Calculated properties

formula	space group	case	theory	result
SrRu₂As₂	I4/mmm, no. 139	(100) surface plane, film 6.2 angstroms in thickness	PBEsol	mean NN distance 2.555 angstrom; z_max − z_min of the slab's atomic positions 4.328 angstrom; minimum atomic pair distance r_min 2.343 angstrom
GaAl2P3	P3m1	(11-20) surface, 7.7 Å film	PBEsol	mean NN distance 2.333 angstrom; z_max − z_min of the slab's atomic positions 6.223 angstrom; minimum atomic pair distance r_min 2.319 angstrom
BaS	-	(110) slab, roughly 11 Å in thickness, outermost Ba sites occupied by Ca	PBEsol	mean NN distance 2.938 angstrom; separation of the outermost nuclei along the surface normal 8.564 angstrom; shortest interatomic distance between a substituted site and the remainder of the film 2.773 angstrom
VW₂Si₆	Immm, no. 71	(010) surface plane, film 7.8 angstroms in thickness	PBEsol	mean NN distance 2.516 angstrom; z_max − z_min of the slab's atomic positions 6.404 angstrom; minimum atomic pair distance r_min 2.471 angstrom
MnFe₂	P3̄m1, no. 164	(0001) surface plane, film 4.8 angstroms in thickness	PBEsol	mean NN distance 2.232 angstrom; z_max − z_min of the slab's atomic positions 3.508 angstrom; minimum atomic pair distance r_min 1.996 angstrom
Ta₂W	Fmmm, no. 69	(100) surface plane, film 6.4 angstroms in thickness	PBEsol	mean NN distance 2.626 angstrom; z_max − z_min of the slab's atomic positions 4.688 angstrom; minimum atomic pair distance r_min 2.606 angstrom
α-LiAlO₂	-	(112̄0) surface plane, film 5.6 angstroms in thickness	PBEsol	mean NN distance 1.847 angstrom; z_max − z_min of the slab's atomic positions 4.257 angstrom; minimum atomic pair distance r_min 1.768 angstrom
half-Heusler HfNiSi	-	(110) surface plane, film 4.0 angstroms in thickness	PBEsol	mean NN distance 2.350 angstrom; z_max − z_min of the slab's atomic positions 1.982 angstrom; minimum atomic pair distance r_min 2.312 angstrom
CaMg₂Sb₂	P3̄m1, no. 164	(101̄1) surface plane, film 7.1 angstroms in thickness	r2SCAN	mean NN distance 2.815 angstrom; z_max − z_min of the slab's atomic positions 6.649 angstrom; minimum atomic pair distance r_min 2.705 angstrom
La	-	(0001) slab, roughly 12 Å in thickness, outermost La sites occupied by Y	PBEsol	mean NN distance 3.422 angstrom; separation of the outermost nuclei along the surface normal 8.662 angstrom; shortest interatomic distance between a substituted site and the remainder of the film 3.422 angstrom
2H-WTe₂	-	nanosheet, 4-layer stack	rev-vdW-DF2	mean NN distance 2.734 angstrom; separation of the outermost nuclei along the surface normal 24.97 angstrom; average spacing between adjacent layers 7.112 angstrom
ordered Sc₀.₆In₀.₄N	Immm, no. 71	(010) surface plane, film 9.1 angstroms in thickness	PBEsol	mean NN distance 2.220 angstrom; z_max − z_min of the slab's atomic positions 6.917 angstrom; minimum atomic pair distance r_min 2.152 angstrom
ordered Hf₀.₅Ti₀.₅N	P4/mmm, no. 123	(110) surface plane, film 4.4 angstroms in thickness	r2SCAN	mean NN distance 2.122 angstrom; z_max − z_min of the slab's atomic positions 2.344 angstrom; minimum atomic pair distance r_min 2.113 angstrom
RhCo2	Immm	(001) surface, 11.5 Å film	PBEsol	mean NN distance 2.469 angstrom; z_max − z_min of the slab's atomic positions 9.975 angstrom; minimum atomic pair distance r_min 2.447 angstrom
TaW₂	Fmmm, no. 69	(001) surface plane, film 6.7 angstroms in thickness	PBEsol	mean NN distance 2.738 angstrom; z_max − z_min of the slab's atomic positions 4.458 angstrom; minimum atomic pair distance r_min 2.738 angstrom
Mo	-	(111) surface plane, film 7.3 angstroms in thickness	PBE	mean NN distance 2.595 angstrom; z_max − z_min of the slab's atomic positions 5.935 angstrom; minimum atomic pair distance r_min 2.504 angstrom
L12 AlFe₃	Pm3̄m, no. 221	(111) surface plane, film 6.2 angstroms in thickness	PBEsol	mean NN distance 2.474 angstrom; z_max − z_min of the slab's atomic positions 4.492 angstrom; minimum atomic pair distance r_min 2.454 angstrom
SrSi2	-	(001) film, about 8 Å thick, with Ga for the outermost Si	PBEsol	mean NN distance 2.663 angstrom; separation of the outermost nuclei along the surface normal 6.520 angstrom; shortest interatomic distance between a substituted site and the remainder of the film 2.411 angstrom
CdO	Fm-3m	(001) surface, 9.4 Å film	PBEsol	mean NN distance 2.348 angstrom; z_max − z_min of the slab's atomic positions 7.074 angstrom; minimum atomic pair distance r_min 2.342 angstrom
ordered AlSe₀.₅S₀.₅	R3m, no. 160	nanosheet, 1-layer-thick film	PBE+D3(BJ)	mean NN distance 2.386 angstrom; separation of the outermost nuclei along the surface normal 4.826 angstrom; unit cell dimension a 3.640 angstrom
HfMoN2O2	C2/m	(001) surface, 13.0 Å film	r2SCAN	mean NN distance 1.879 angstrom; z_max − z_min of the slab's atomic positions 13.22 angstrom; minimum atomic pair distance r_min 1.680 angstrom
AsPS₃	P2₁/c, no. 14	nanosheet, 2-layer stack	PBE+D3(BJ)	mean NN distance 2.169 angstrom; separation of the outermost nuclei along the surface normal 7.584 angstrom; average spacing between adjacent layers 4.730 angstrom
Zr₂N	P4₂/mnm, no. 136	(100) surface plane, film 8.1 angstroms in thickness	PBEsol	mean NN distance 2.211 angstrom; z_max − z_min of the slab's atomic positions 6.921 angstrom; minimum atomic pair distance r_min 2.123 angstrom
Ti₂PBr	P6̄m2, no. 187	(112̄0) surface plane, film 5.1 angstroms in thickness	PBE	mean NN distance 2.467 angstrom; z_max − z_min of the slab's atomic positions 6.303 angstrom; minimum atomic pair distance r_min 2.392 angstrom